Simulation summary

At the DFT (r2SCAN) level, the (001) surface plane of Cu1 O4 Sr2 [I4/mmm] shows a surface energy of 0.61 J m⁻².

According to DFT (r2SCAN), MnCo5 [P-62m] has a crystal density of 8.60 g/cc, a signed distance to the hull of all other phases (positive above) of 160 meV/atom, a cohesion energy of 4.39 eV/atom and a total DOS at the Fermi energy of 0.71 per eV per atom.

At the hybrid DFT (HSE06) level, Dy3Ni2Ga3 [Cmcm] shows a bulk modulus calculated with the HSE06 hybrid functional of 86 GPa, a shear modulus calculated with the HSE06 hybrid functional of 29 GPa and a Young's modulus calculated with HSE06 of 78 GPa.

At the DFT (PBEsol) level, the (101) surface plane of Ge1 La3 [P42/n] shows a work function of 2.92 eV.